At the SevenNet-l3i5 (machine-learned potential) level, cubic ordered Sr0.25Ca0.75O (Pm-3m, no. 221) shows a bulk elastic modulus of 98 GPa.
According to DFT-PBEsol, Ti2TaMoRh2 (P4mm) (on the lattice of Ti2TaMoCu2) has a bulk elastic modulus of 224 GPa.
At the r²SCAN+rVV10 level, rhombohedral MoH3F3 (R3m, no. 160) shows a V/N of 8.2 Å3/atom.
According to DFT (LDA), C10H4Cl2N4Te4 (P21/c) (remark: doubtful) has an electron band mass of 0.68 m0.
At the HLE17 level, Cd5HgS3Te3 (Cm) (-0.8% biaxial strain in the (001) plane) (remark: doubtful) shows a hole conductivity effective mass (directional harmonic mean) of 0.352 m0.
According to DFT-r2SCAN, tetragonal RuCu4Au4 (I4/mmm, no. 139) has a ρ of 14.39 g/cm³, an average nearest-neighbour interatomic distance of 2.637 Å, an a-axis length of 8.612 Å, a unit-cell edge length c of 3.558 Å and an average of the 12 shortest interatomic distances from the Au site of 2.796 Å.
According to DFT-PBEsol, trigonal Y2O (P-3m1, no. 164) has an elastic stiffness coefficient c13 of 52.52 GPa, an elastic stiffness coefficient c33 of 144.0 GPa, an elastic stiffness coefficient c44 of 17.63 GPa, a Poisson's ratio νH in the Hill approximation of 0.324, a polycrystalline longitudinal sound velocity of 4.909 km s⁻¹ and a transverse sound velocity vt of the polycrystalline aggregate of 2.505 km s⁻¹.
According to PET-OMat-S (machine-learned potential), ZrTi3C2Se2 (P3m1) has a formation energy from the elements of -1.11 eV/atom.
At the DFT-PBEsol level, trigonal RbZnInCl6 (P312, no. 149) (same cell size and shape as CsZnInCl6) shows an elastic stiffness coefficient c33 of 15.02 GPa, an elastic stiffness coefficient c44 of 3.74 GPa, a Poisson's ratio νH in the Hill approximation of 0.300, a polycrystalline longitudinal sound velocity of 2.746 km s⁻¹, a transverse sound velocity vt of the polycrystalline aggregate of 1.469 km s⁻¹ and a Debye temperature derived from elastic moduli of 155.7 K.
According to DFT-r2SCAN, tetragonal HfMn2Zn3 (P4/mmm, no. 123) has a density of electronic states g(E) within roughly 0.4 eV on either side of the Fermi level of 0.498 states/eV per atom and a maximum atom-resolved spin moment of 3.977 Bohr magnetons.
At the DFT-PBEsol level, tetragonal RbMgNaTe2 (I-4m2, no. 119) shows an electron band mass of 0.20 m0.
According to DFT (LDA), trigonal Ge2SnS3 (P-3m1, no. 164) has a bulk elastic modulus of 71 GPa.